First-principles data

clean bixbyite Y2O3(111) with 6.2 O/nm² exchanged for S, 1.94 nm² surface cell | HSE06//r²SCAN+rVV10 (remark: a rebuilt layer, which a real surface needn't reach) | E_vac(modified) − E_vac(unmodified), each relative to the potential deep in the slab: 2.13 eV
reaction 2 Al(CH3)3(g) + 1/2 [NiCl2]2(g) → Ni(s) + 2 Al(CH3)2Cl(g) + 2 CH3(g) | ωB97M-V with measured sublimation enthalpies (remark: this method missed its lab check) | enthalpy of reaction at 298 K: 0.49 eV
hydroxyl-covered monoclinic HfO2(001) with a bridging OH density of 7.6 × 10¹⁴ cm⁻², Hf atom (bonded to 4 Cl, and to 3 O of the surface) of intact adsorbed HfCl4, at a coverage of 0.95/nm² | r²SCAN+rVV10 (remark: partly dissociated, with a bond stretched by over 18%) | shortest Hf-Cl bond distance: 2.36 Å | longest Hf–Cl bond length: 2.73 Å | shortest adsorbate–surface Hf–O distance: 2.05 Å | longest Hf–O bond length to the surface: 2.47 Å | perpendicular height above the outermost heavy atom of the adsorbate-free substrate: 1.4 Å
substrate-free Hf0.5Zr0.5O2 film 8 cation layers thick, cut parallel to the (011) plane of the monoclinic P21/c crystal, ordering: alternating Hf/Zr planes, added O (as peroxide): 1 per face per cell, cell area: 38 Å² | HSE06 on r²SCAN+rVV10 geometries (remark: not checked against measurements; the k-mesh can miss a band edge) | depth of the valence band maximum below the higher of the two surface vacuum levels: 7.94 eV | IP (surface with the lower vacuum level): 7.77 eV | E_vac − E_CBM at the surface with the higher vacuum level: 2.88 eV | electron affinity E_ea of the termination with the lower vacuum energy: 2.71 eV | calculated bandgap energy (counting any surface states): 5.06 eV
Si–O bond cleavage by HF in the low-k organosilicate cluster model Si(CH3)F2-OSiH3 in aqueous solution, with 3 extra explicit water molecules and 1 M etchant, via an associative route | PBE0-D3(BJ)/SMD//B3LYP-D4 (remark: this method missed its lab check) | relative Gibbs energy of the post-reaction complex (25 °C, separated reactants as zero): 35.7 kJ/mol
the gas-phase silylation Co(acac)2 + Si2H6 → Co(SiH3)(acac) + SiH3OC(CH3)(CHC(CH3)(O)), acac: acetylacetonate | ωB97X-D3(BJ) | entropy change from the separated reactants to the quartet transition state at 298 K and 1 bar: -172.8 J/(mol K) | ZPE(TS) − ZPE(reactants), quartet path, reactants at infinite separation: 6.5 kJ/mol
HfB2 [P6/mmm], diffusion of interstitial Be | RPBE on r²SCAN geometries (remark: not checked against measurements; may not be converged with the cell's size) | transition-state solution energy of Be, highest saddle, vs. elemental bulk Be: 7.66 eV
4H-SiC [P6_3mc], Re_Si, 4H polytype, charge +2, spin 1/2, on the quasi-cubic site of Si, about C1 symmetry, nucleus: Si with 4 C at 1.86 to 1.92 Å, 3.15 Å from the atom with the most spin, mean of 2 alike | PBEsol on HSE06 geometries | ∫(ρ↑ − ρ↓) dV over the atom's Voronoi cell: 0.015 electrons